DFT results

[LAK on r2SCAN geometries] reduced-density amorphous InGaZnO₄ (ρ = 4.75 g cm⁻³), O atom (bonded to 1 In, 1 Ga and 1 Zn; 3.95 Å from the defect) at an O vacancy (charge +2; the missing O was bonded to 3 In; nearest metals In at 2.4 Å, In at 2.6 Å, In at 2.9 Å, Zn at 3.1 Å and In at 4.0 Å) (remark: such values missed their lab check; a learned potential made the glass): quadrupole coupling C_Q of ¹⁷O = 5.49 MHz
[LAK on r2SCAN geometries] amorphous oxide of In and Zn in the atomic ratio 2:1, O atom (of a hydroxyl; neighbours Zn at 2.05 Å (which has 4 O), In at 2.21 Å (6 O), Zn at 2.30 Å (5 O); H at 0.996 Å; 1.0 Å from the defect) at interstitial H (charge +1; as a hydroxyl; nearest metals Zn at 2.4 Å, In at 2.7 Å, In at 2.7 Å, Zn at 2.8 Å and In at 2.9 Å) (remark: such values missed their lab check; a learned potential made the glass; includes a lasting rearrangement of the glass): quadrupole coupling C_Q of ¹⁷O = -4.64 MHz, field-gradient asymmetry η = 0.44
[LAK on r2SCAN geometries] amorphous oxide of In and Ga in the atomic ratio 1:2, O atom (bonded to 2 In and 1 Ga; 2.73 Å from the defect) at an O vacancy (charge 0; the missing O was bonded to 2 In and 1 Ga; nearest metals Ga at 1.6 Å, In at 1.9 Å, In at 2.4 Å, Ga at 3.0 Å and Ga at 3.4 Å) (remark: such values missed their lab check; a learned potential made the glass): quadrupole coupling C_Q of ¹⁷O = 5.95 MHz
[r2SCAN meta-GGA] amorphous In-Ga-Zn oxide (In:Ga:Zn = 1:1:4), O atom (bonded to 4 Zn at 1.93 to 1.99 Å), defect-free, quenched sample 4 (remark: such values missed their lab check; a learned potential made the glass): quadrupole coupling C_Q of ¹⁷O = -2.55 MHz, field-gradient asymmetry η = 0.62
[r2SCAN meta-GGA] amorphous In-Ga-Zn-O (In:Ga:Zn = 2:1:1), O atom (bonded to 1 In, 1 Ga and 1 Zn; to 1 In, 1 Ga and 2 Zn without the defect; 3.05 Å from the defect) at an O vacancy (charge +2; the missing O was bonded to 1 In, 2 Ga and 1 Zn; nearest metals Ga at 2.1 Å, Ga at 2.2 Å, In at 2.7 Å, Ga at 3.0 Å and Zn at 3.1 Å) (remark: such values missed their lab check; a learned potential made the glass; includes a lasting rearrangement of the glass): quadrupole coupling C_Q of ¹⁷O = 2.15 MHz, field-gradient asymmetry η = 0.40
[HSE06 on r2SCAN geometries] amorphous In-Ga-Zn-O (In:Ga:Zn = 5:1:3), O atom (bonded to 2 In and 1 Ga; 3.73 Å from the defect) at interstitial H (charge -1; as a hydroxyl; nearest metals Zn at 2.6 Å, In at 2.8 Å, In at 2.9 Å, In at 3.1 Å and In at 3.1 Å) (remark: such values missed their lab check; a learned potential made the glass; metals trap two of the electrons, and in HSE06 such forms are almost never as stable as charge +1; includes a lasting rearrangement of the glass): quadrupole coupling C_Q of ¹⁷O = 4.47 MHz
[HSE06 on r2SCAN geometries] amorphous In-Ga-Zn oxide (In:Ga:Zn = 2:1:2), O atom (bonded to 1 In, 1 Ga and 2 Zn at 1.87 to 2.15 Å), defect-free, quenched sample 4 (remark: such values missed their lab check; a learned potential made the glass): quadrupole coupling C_Q of ¹⁷O = -1.65 MHz
[r2SCAN meta-GGA] amorphous In-Ga-Zn-O (In:Ga:Zn = 1:1:2), O atom (bonded to 1 In, 1 Ga and 2 Zn; 3.36 Å from the defect) at interstitial H (charge +1; as a hydroxyl; nearest metals Zn at 2.2 Å, Zn at 2.4 Å, Zn at 2.5 Å, Ga at 2.5 Å and In at 2.7 Å) (remark: such values missed their lab check; a learned potential made the glass): quadrupole coupling C_Q of ¹⁷O = -2.73 MHz, field-gradient asymmetry η = 0.46
[r2SCAN with semicore states] amorphous oxide of In and Ga in the atomic ratio 2:1, O atom (bonded to 3 In and 1 Ga at 1.92 to 2.25 Å), defect-free, quenched sample 2 (remark: such values missed their lab check; a learned potential made the glass): quadrupole coupling C_Q of ¹⁷O = -3.03 MHz
[r2SCAN with semicore states] amorphous In-Ga-Zn oxide (In:Ga:Zn = 4:1:1), O atom (bonded to 4 In at 2.16 to 2.19 Å), defect-free, quenched sample 1 (remark: such values missed their lab check; a learned potential made the glass): quadrupole coupling C_Q of ¹⁷O = -0.76 MHz
[r2SCAN meta-GGA] amorphous oxide of Ga and Zn in the atomic ratio 1:5, O atom (bonded to 2 Ga and 1 Zn; to 1 Ga and 3 Zn without the defect; 1.91 Å from the defect) at an O vacancy holding two H (charge +2; as one H on metal and a hydroxyl; the missing O was bonded to 2 Ga and 1 Zn; nearest metals Ga at 1.4 Å, Zn at 1.9 Å, Ga at 2.3 Å, Zn at 3.6 Å and Zn at 3.6 Å) (remark: such values missed their lab check; a learned potential made the glass; includes a lasting rearrangement of the glass): quadrupole coupling C_Q of ¹⁷O = 4.49 MHz, field-gradient asymmetry η = 0.63
[HSE06 on r2SCAN geometries] amorphous oxide of In and Zn in the atomic ratio 1:1, O atom (neighbours Zn at 1.94 Å (which has 3 O), Zn at 2.03 Å (4 O), Zn at 2.04 Å (4 O), In at 2.10 Å (5 O); 1.7 Å from the defect) at an O vacancy (charge +2; the missing O was bonded to 1 In and 3 Zn; nearest metals Zn at 2.0 Å, Zn at 2.2 Å, Zn at 2.5 Å, In at 2.6 Å and Zn at 3.4 Å) (remark: such values missed their lab check; a learned potential made the glass): quadrupole coupling C_Q of ¹⁷O = -2.40 MHz, field-gradient asymmetry η = 0.57
[r2SCAN meta-GGA] amorphous oxide of Ga and Zn in the atomic ratio 1:1, O atom (bonded to 2 Ga and 1 Zn; 3.79 Å from the defect) at interstitial H (charge -1; as a hydroxyl; nearest metals Ga at 2.4 Å, Zn at 2.4 Å, Ga at 2.7 Å, Ga at 2.8 Å and Ga at 2.8 Å) (remark: such values missed their lab check; a learned potential made the glass; metals trap two of the electrons, and in HSE06 such forms are almost never as stable as charge +1; includes a lasting rearrangement of the glass): quadrupole coupling C_Q of ¹⁷O = 5.45 MHz, field-gradient asymmetry η = 0.55
[HSE06 on r2SCAN geometries] amorphous In-Ga-Zn-O (In:Ga:Zn = 4:2:3), O atom (bonded to 3 In and 1 Zn at 1.92 to 2.24 Å), defect-free, quenched sample 3 (remark: such values missed their lab check; a learned potential made the glass): quadrupole coupling C_Q of ¹⁷O = 2.79 MHz
[HSE06 on r2SCAN geometries] amorphous oxide of In and Ga in the atomic ratio 1:1, O atom (bonded to 3 Ga at 1.86 to 1.94 Å), defect-free, quenched sample 1 (remark: such values missed their lab check; a learned potential made the glass): quadrupole coupling C_Q of ¹⁷O = 6.67 MHz
[r2SCAN meta-GGA] amorphous oxide of In and Zn in the atomic ratio 5:1, O atom (neighbours Zn at 1.98 Å (which has 4 O), In at 2.09 Å (6 O), In at 2.14 Å (4 O), In at 2.58 Å (5 O); 3.72 Å from the defect) at an O vacancy holding two H (charge 0; as two H on metals; the missing O was bonded to 4 In and 1 Zn; nearest metals Zn at 1.7 Å, In at 2.4 Å, In at 2.6 Å, In at 2.7 Å and In at 2.7 Å) (remark: such values missed their lab check; a learned potential made the glass; the sign means little, as η is near 1): quadrupole coupling C_Q of ¹⁷O = 3.50 MHz, field-gradient asymmetry η = 0.99